According to r²SCAN, Ca3Ga2O6 (No. 26) has a bulk modulus K of 131 GPa. According to r2SCAN+rVV10, Mg3BeSe4 (No. 121) has a bulk modulus K of 57 GPa. According to r²SCAN, ScPd4Cd3 (No. 139) has a bulk modulus K of 127 GPa. At the r²SCAN level, SrHf4Se8 (No. 166) shows a bulk modulus K of 38 GPa. According to r2SCAN+rVV10, chalcopyrite MgSnSb2 has a bulk modulus K of 42 GPa. At the r2SCAN+rVV10 level, Ru5Rh7 (Cmmm) shows a bulk modulus K of 316 GPa. At the PBEsol level, V5Sn (No. 65) shows a bulk modulus K of 182 GPa. At the r²SCAN level, SrAuSi3 (No. 107) shows a bulk modulus K of 90 GPa.